Calculated properties

## rutile ruthenium oxide, +1.5% biaxial strain in the (001) plane
PBEsol results
bulk resistivity × MFP, c direction: 11.23 10⁻¹⁶ Ω m²
ΔE vs. the undeformed cell: 5.869 meV per atom
average in-plane normal stress (+ tensile, − compressive): 5.868 GPa